DFT results

| Crystal | Case | Method | Remark | Impurity segregation energy with respect to the substitutional position in bulk Mo (negative = attractive) [eV] |
|---|---|---|---|---|
| Sc at the bcc Mo Σ17 (530)[001] symmetric tilt grain boundary | solute on the Mo site 1.9 Å away from the interface plane, boundary area of 0.87 nm² per solute atom | DFT (r2SCAN) | this method missed its lab check | -0.33 |
| yttrium at the coincidence-lattice interface between the (110) face of Mo and the (001) face of TiN | substituting on the most compressed Mo site, one solute atom per 0.84 nm², matched at 12:10 surface cells, rotated by 26.2°, TiN strained by -1.9% and -4.1% | DFT (r2SCAN) | not checked against measurements; an idealized interface, with no sites tried inside the TiN | 0.13 |